DFT results

a free-standing (011) film of 8 cation layers cut from polar orthorhombic (Pca21) HfO2 (polar axis c, with 1 × (O replaced by 2 Cl) on each face per 37 Å² cell) was studied in r2SCAN+rVV10 (remark: not checked against measurements; it may have no barrier to the lower form; only metastable), where its mean bond length of Cl bound to 1 cation (at the polarization's positive face) equals 2.36 Å, its mean Bader charge of Cl bound to 1 cation (at the polarization's positive face) equals -0.64 e, its average M–Cl_2c bond length on the positive polar face equals 2.67 Å, its average Bader charge of 2-fold coordinated Cl on the positive polar surface equals -0.70 e, its average M–O_3c bond length on the positive polar face equals 2.08 Å and its average Bader charge of 3-fold coordinated O on the positive polar surface equals -1.28 e.